Computed values

At the PET-OMat-S (machine-learned potential) level, aluminum replacing silicon (site 4 of 7) in C7GeSi7Sn (#156) (on 1 of 21 sublattice sites) shows a substitution energy E_sub of -0.84 eV.
According to LDA, arsenic replacing antimony in Ga4Sb2SeSn (#121) (on 1 of 10 sublattice sites) (remark: doubtful: it includes the strain energy of another functional's geometry) has a substitution energy E_sub of -0.36 eV.
According to HSE06, cesium replacing barium (next to 8 Ba, 4 Ca and 2 Sr) in ordered Ba0.5Sr0.25Ca0.25 (#99) (on 1 of 16 sublattice sites) has a substitution energy E_sub of 0.71 eV.
According to r2SCAN, ruthenium replacing zinc in stannite copper zinc tin sulphide (on 1 of 5 sublattice sites) has a substitution energy E_sub of 2.79 eV.
According to PBEsol, calcium replacing tin in SnTi2 (#194) (on 1 of 12 sublattice sites) has a substitution energy E_sub of 3.66 eV.
At the LDA level, sodium replacing calcium in AlCa4Sn3 (#15) (on 1 of 16 sublattice sites) (remark: doubtful: it includes the strain energy of another functional's geometry) shows a substitution energy E_sub of 0.98 eV.
According to PBEsol, cadmium replacing silver (site 3 of 4) in Ag7Pd3 (#2) (on 1 of 21 sublattice sites) has a substitution energy E_sub of -0.65 eV.
At the HSE06 level, Ge substituting for As in In6P3As2Sb (P1) (1 in 6) shows a substitution energy E_sub of 1.74 eV.
According to PET-OMat-S (machine-learned potential), germanium replacing lead (site 1 of 2) in Pb3Se4Sn (#31) (on 1 of 12 sublattice sites) has a substitution energy E_sub of 0.80 eV.
According to rev-vdW-DF2, Zn substituting for Ga in Sc2Ni4GaGe3 (P-4m2) (1 in 4) (remark: doubtful: it includes the strain energy of another functional's geometry) has a substitution energy E_sub of 0.39 eV.
According to PBEsol, zinc replacing indium (site 1 of 3) in Au4BiIn7 (#215) (on 1 of 14 sublattice sites) has a substitution energy E_sub of 0.34 eV.
At the PBEsol level, calcium replacing barium (site 1 of 2) in Ba3O9Ru2Sc (#164) (on 1 of 6 sublattice sites) shows a substitution energy E_sub of 0.61 eV.